We ran r²SCAN+rVV10 on C18H16CdN14O2 (P-1, No. 2) and found that its elastic stiffness constant C44 is 25.8 GPa, its elastic stiffness constant C55 is 6.6 GPa, its elastic stiffness constant C66 is 7.7 GPa, its elastic stiffness constant C14 is 2.5 GPa, its elastic stiffness constant C15 is 0.2 GPa and its elastic stiffness constant C16 is -2.0 GPa.

We ran r²SCAN+rVV10 on CsBiSiS4 (P21/c, No. 14) and found that its electron occupation of the 3p subshell per sulfur atom is 4.7 and its S 3p-band center vs. VBM (occupied states) is -1.83 eV.

We ran DFT-r2SCAN on Ba2CaB6O12 (R-3c, No. 167) and found that its energy separation ΔE to the next valence band is 0.00 eV.

When Ni11Ge2Te4 (P4mm) is calculated with r²SCAN+rVV10, the avg. Bader charge (Ni) is -0.02 e, the avg. Bader charge (Ge) is 0.19 e and the avg. Bader charge (Te) is -0.05 e.

We ran DFT-r2SCAN on Sr3Ir4Al4 (I-43m, No. 217) and found that its minimum Ir–Al interatomic distance is 2.44 Å and its minimum Sr–Al interatomic distance is 3.18 Å.

We ran DFT-r2SCAN on Y2CoNiSn4 (Pm, No. 6) and found that its electron occupation of the 5s subshell per tin atom is 1.4, its band center ε_5s − E_F of occupied Sn states is -7.94 eV, its electron occupation of the 5p subshell per tin atom is 2.9 and its band center ε_5p − E_F of occupied Sn states is -3.24 eV.

When TaFeP (Pnma) is calculated with DFT-r2SCAN, the electron occupation of the 5d subshell per tantalum atom is 4.2, the band center ε_5d − E_F of occupied Ta states is -3.65 eV, the electron occupation of the 3d subshell per iron atom is 7.1, the band center ε_3d − E_F of occupied Fe states is -2.14 eV, the electron occupation of the 3p subshell per phosphorus atom is 3.6 and the band center ε_3p − E_F of occupied P states is -5.99 eV.

When LaY2Au2Zn2Si4 (Immm) is calculated with DFT-r2SCAN, the average QTAIM atomic volume of La is 22.0 Å3, the average QTAIM atomic volume of Y is 16.5 Å3, the average QTAIM atomic volume of Au is 21.7 Å3, the average QTAIM atomic volume of Zn is 19.3 Å3 and the average QTAIM atomic volume of Si is 20.0 Å3.